Simulation summary

When Cr2Au5Si (Pbam) is calculated with HSE06 (remark: not the ground state), the theoretical band-gap energy is 0.00 eV.

We ran HSE06 on K2SI3Br3 (Fmm2) (+0.8% biaxial strain in the (001) plane) and found that its lattice constant a is 10.80 angstrom, its cell length b is 11.08 angstrom, its length of lattice vector c is 10.88 angstrom, its crystallographic density Dx is 3.728 g/cm3, its mean distance to the closest neighbouring atom is 2.851 angstrom and its minimum distance from I to its nearest neighbors is 2.647 angstrom.

When GaBN2 (P3m1, no. 156) is calculated with QSGW, the theoretical smallest direct gap is 5.571 eV.

We ran PBEsol on Mn4TaTi (P-3m1, no. 164) (remark: without LO-TO splitting) and found that its top zone-centre optical mode is 353 1/cm.

When Hf3Pt5 (Pbam) is calculated with r2SCAN, the heat of formation is -1.11 eV atom⁻¹.

We ran PBEsol on Hg2ZnS2Se (C2, no. 5) and found that its heat of formation is -0.31 eV atom⁻¹.

We ran rVV10 on C4H8N2O2Se (P-1) (+0.5% biaxial strain in the (010) plane) and found that its V/N is 9.7 A^3/atom.

When VCr2Mn3 (P4/mmm) (+1.12% shear strain between [001] and [110]) is calculated with r2SCAN, the mean density of states in a window of roughly ±0.2 eV centred on EF is 1.219 states/eV per atom, the strain-induced change in total energy is 0.541 meV atom⁻¹ and the shear component of the stress tensor is 1.337 GPa.